Compound, System, Functional, Remark, Domain wall energy density [mJ/m²]
180° domain wall on the (101̄0) plane in wurtzite CuBr, "zigzag-oriented inversion boundary, IDB* structure", PBEsol, not checked against measurements; the functionals may have ended in unlike forms of the wall; a lower form on the path isn't counted, -56.3
180° domain wall on the (112̄0) plane in wurtzite AgI, "(11-20) armchair IDB, εxx = εyy = -3% with z ∥ c", LDA on r2SCAN+rVV10 geometries, not checked against measurements; the cell's two walls may interact; the functionals may have ended in unlike forms of the wall; a lower form on the path isn't counted, 5.4